Ba4SrAu2O8 in I4/mmm / LDA (remark: doubtful: it includes the strain energy of another functional's geometry) / formation energy per atom -2.27 eV per atom
trigonal Pd₂YAs₂ in #164 / GGA-PBEsol / electrical resistivity at 300 K 26.1 μΩ·cm
AlNbO4 in P2/c, -1% biaxial strain in the (100) plane / GGA-PBEsol / total energy per atom referenced to zero strain 1.704 meV/atom / half-trace of the in-plane stress tensor (compression negative) -2.688 GPa
rhombohedral BiAl₂KO₆ in #146, under an applied pressure of 8 GPa / r²SCAN / lowest optical-branch frequency at the BZ center (negative for an imaginary mode) 179.9 cm^-1